[GGA-PBEsol] LiFeF4 in Cmmm (remark: not the ground state): net magnetization = 0.83 Bohr magnetons per atom
[GGA-PBEsol] TlGeN2 in P63/mmc, at p = 1.5 GPa: change in cell volume = -3.038 %